crystal; symmetry; system; method; remark; surface energy per unit area [J/m²]; experimental value
SnZnSb2; I-42d; (1 1 0) surface, slab thickness = 6.7 Å; r2SCAN+rVV10; doubtful: it includes the strain energy of another functional's geometry; 0.67; -
Ni2Co3Ir; P-3m1; (10-10) surface, slab thickness = 6.6 Å; PET-OMat-S (machine-learned potential); -; 2.29; -
WZ InAs; -; (10-10) surface, slab thickness = 11.3 Å; DFT (LDA); doubtful: it includes the strain energy of another functional's geometry; 0.54; InAs (F-43m): surface energy = 0.43 J/m² (single crystal, (110) face, indentation)
rock-salt RbCl; Fm-3m; (0 0 1) surface, slab thickness = 16.4 Å; DFT (PBE); doubtful: it includes the strain energy of another functional's geometry; 0.10; -
HfTi2CN2; Imm2; (0 1 0) surface, slab thickness = 4.3 Å; PET-OMat-S (machine-learned potential); -; 1.40; -
ThCr2Si2-type BaPd2As2; I4/mmm; (100) surface, 8.9 Å film; vdW-DF-cx; doubtful: it includes the strain energy of another functional's geometry; 0.91; -
In2Ni3Sb2; Cm; (0 1 0) surface, slab thickness = 6.1 Å; DFT (r2SCAN); doubtful: it includes the strain energy of another functional's geometry; 1.05; -
GaTlTe2; I4/mcm; (1 0 1) surface, slab thickness = 10.5 Å; DFT (PBEsol); -; 0.38; -
CuSn4; Ccce; (010) surface, 6.0 Å film; DFT (r2SCAN); -; 0.37; -
C40 NbSi2; P6_222; (0001) surface, slab thickness = 10.9 Å; PET-OMAD-S (machine-learned potential); -; 2.13; -
NiRu; P4/mmm; (1 1 0) surface, slab thickness = 10.9 Å; SevenNet-l3i5 (machine-learned potential); -; 2.26; -
w-BN; P6_3mc; (11-20) surface, slab thickness = 7.7 Å; CHGNet 0.3.0 (machine-learned potential); -; 1.23; -